crystal	system	theory	remark	result
hydroxylated alpha-Al2O3 (0001) carrying 15.3 × 10¹⁴ bridging OH/cm²	loss peak (mostly the umbrella of CH3 bonded to Si) in the infrared difference spectrum (after less before, reacting groups only, field normal to the surface, 20 cm-1 line width) of the step O-H* + O-SiMe2(NMe2)* → (O)2SiMe2* + HNMe2 (earlier: SiMe2(NMe2)2 binds at O-H and loses NMe2 as HNMe2), 1.4 nm² per periodic cell	r2SCAN+rVV10	not checked against measurements; the product may have lower forms	IR intensity loss per cell (equivalent single line of the same peak height) 10 km/mol
amorphous multicomponent oxide with In, Ga and Zn cations in a mole ratio of 2:1:3	O atom (neighbours Zn at 1.94 Å (which has 4 O), In at 2.14 Å (5 O), In at 2.18 Å (6 O), In at 2.32 Å (4 O); 3.45 Å from the defect) at an O vacancy holding one H (charge -1; as H on metal; the missing O was bonded to 2 In and 2 Zn; nearest metals Zn at 1.5 Å, In at 1.7 Å, Zn at 2.1 Å, In at 2.5 Å and In at 3.5 Å)	r2SCAN ΔSCF	not checked against measurements; a learned potential made the glass; it may ionize in a larger cell; metals trap two of the electrons, and in HSE06 such forms are almost never as stable as charge +1; without the cell's charged background, about 0.2 eV higher per unit of positive charge	XPS chemical shift ΔEb of the O 1s level relative to its mean in the defect-free film 0.00 eV
H adatom added to Al/Sc-terminated Al3Sc(111) precovered with H at 10.3 nm⁻²	slab cell with a surface area of 2.03 nm²	r2SCAN+rVV10//rev-vdW-DF2	the same calculation in rev-vdW-DF2 missed its lab check on clean surfaces	energy of formation from H2(g) -0.08 eV
reaction of Sn(CH3)4 with HI to form Sn(CH3)3I and CH4 in the gas phase	-	CCSD(T)//ωB97X-D3(BJ)	the same calculation in ωB97M-V missed its lab check on activation energies; its basis overbinds saddles with such heavy atoms, so the barrier is probably too low	activation enthalpy at 298 K relative to the separated reactants on the singlet surface 81.1 kJ mol⁻¹